Simulation summary

[PBEsol] Sn5GeSi4 in Imm2 (remark: doubtful: the gap is so narrow that the bands may be inverted): hole mass (harmonic mean over directions) = 0.058 m_e
[LDA] PbLi₂GeSe₂S₂ in Fmm2: hole mass (harmonic mean over directions) = 0.546 m_e, highest zone-centre vibration of the computed cell = 385.0 cm⁻¹
[PBEsol] BiNbLu₂O₈ in C2: hole mass (harmonic mean over directions) = 2.032 m_e, shear modulus (Hill average) = 48.32 GPa, Young's modulus (Hill average) = 130.6 GPa, Poisson's ratio (Hill average) = 0.351, longitudinal speed of sound in a polycrystal = 4.867 km/s
[AM05+SOC] Cd₂RaP₂ in P-3m1: hole mass (harmonic mean over directions) = 0.130 m_e
[WC] HfSnO₃ in R3m: hole mass (harmonic mean over directions) = 0.851 m_e
[PBEsol] lutetium tantalate (LuTaO₄) in Cmc2₁: hole mass (harmonic mean over directions) = 1.867 m_e, shear modulus (Hill average) = 64.97 GPa, Young's modulus (Hill average) = 162.2 GPa, Poisson's ratio (Hill average) = 0.248, longitudinal speed of sound in a polycrystal = 4.651 km/s
[r2SCAN] Ge₈SSe₃Te₄ in R-3m (remark: doubtful: the gap is so narrow that the bands may be inverted): hole mass (harmonic mean over directions) = 0.021 m_e
[r2SCAN] Bi₄SrBa₃Cs₄ in I-42m (remark: doubtful): hole mass (harmonic mean over directions) = 0.966 m_e
[r2SCAN] ScInAl2O6 in P-3m1: hole mass (harmonic mean over directions) = 1.589 m_e
[r2SCAN] Hg₃BeTe₃S in R3m: hole mass (harmonic mean over directions) = 0.167 m_e, highest zone-centre vibration of the computed cell = 526.5 cm⁻¹, energy of mixing from BeHg3Te4 and BeHg3S4 in the P-43m structure = 20.95 meV/atom
[r2SCAN+D3(BJ)-ATM] TaLaMg₂O₆ in P2₁/c (remark: doubtful): hole mass (harmonic mean over directions) = 1.058 m_e
[PBEsol+D3] Sr2Si3GeO10 in P-1 (remark: doubtful): hole mass (harmonic mean over directions) = 2.453 m_e
[LDA] TiLi₂K₂S₄ in C222: hole mass (harmonic mean over directions) = 0.902 m_e
[HSE06] YLaO₂H₂ in P-4m2, superlattice with 1/1 periodicity: hole mass (harmonic mean over directions) = 1.561 m_e, shear modulus (Hill average) = 68.78 GPa, Young's modulus (Hill average) = 173.3 GPa, Poisson's ratio (Hill average) = 0.260, longitudinal speed of sound in a polycrystal = 6.302 km/s, transverse speed of sound in a polycrystal = 3.591 km/s
[mTASK] AgNaTe in F-43m: hole mass (harmonic mean over directions) = 0.345 m_e
[HSE12s] Rb₄CsI₂Cl₃ in Immm (remark: doubtful): hole mass (harmonic mean over directions) = 1.652 m_e
[SCAN] BeK₂Rb₂As₂ in R-3m (remark: doubtful): hole mass (harmonic mean over directions) = 1.886 m_e
[MGGAC] SnNaI₃ in Cmc2₁: hole mass (harmonic mean over directions) = 1.125 m_e
[r2SCAN] NaAu2Cl3 in I4/mmm (remark: doubtful): hole mass (harmonic mean over directions) = 0.915 m_e
[mTASK] AgFrO₂ in Cmcm (remark: doubtful): hole mass (harmonic mean over directions) = 2.338 m_e
[LDA] LaBiO4 in C2/c: hole mass (harmonic mean over directions) = 2.338 m_e
[PBEsol+D3(BJ)] Ca₄Ba₂Se₅S in C2: hole mass (harmonic mean over directions) = 0.425 m_e
[r2SCAN+rVV10] CdSb2PbO6 in R3: hole mass (harmonic mean over directions) = 3.145 m_e
[TASK] CdZn₂HgSSe₃ in Cm: hole mass (harmonic mean over directions) = 0.331 m_e